H interstitial defect in a-In-Ga-Sn-Zn-O (In:Ga:Sn:Zn = 2:1:1:2 at.), 145-atom supercell, sample 3 / r2SCAN + transition-state theory (remark: a learned potential made the glass; not checked against measurements) / H/D diffusivity ratio, DH/DD, at 100 °C: 2.6 / H/D diffusivity ratio, DH/DD, at 200 °C: 1.9 / H/D diffusivity ratio, DH/DD, at 300 °C: 1.7 / H/D diffusivity ratio, DH/DD, at 400 °C: 1.6
H interstitial in amorphous In-Sn-Zn-O (In:Sn:Zn = 4:1:1), 150-atom supercell, sample 5 / r2SCAN + transition-state theory (remark: a learned potential made the glass; not checked against measurements) / H/D diffusivity ratio, DH/DD, at 100 °C: 2.7 / H/D diffusivity ratio, DH/DD, at 200 °C: 2.0 / H/D diffusivity ratio, DH/DD, at 300 °C: 1.7 / H/D diffusivity ratio, DH/DD, at 400 °C: 1.6
H interstitial in amorphous In-W-O (In:W = 14:1), 156-atom supercell, sample 5 / r2SCAN + transition-state theory (remark: a learned potential made the glass; not checked against measurements) / H/D diffusivity ratio, DH/DD, at 100 °C: 1.6 / H/D diffusivity ratio, DH/DD, at 200 °C: 1.5 / H/D diffusivity ratio, DH/DD, at 300 °C: 1.4 / H/D diffusivity ratio, DH/DD, at 400 °C: 1.4